Simulation summary

Calculations on Na₂H₂Te [C2/c] with DFT-HSE06 yield a mean distance from the Na site to its 18 nearest neighbours of 3.370 Å.
With rMS-RPBEl, we obtain for MnAu4CuGa2 [P4/mmm] (remark: not the ground state) a net moment of 0.51 μB per atom.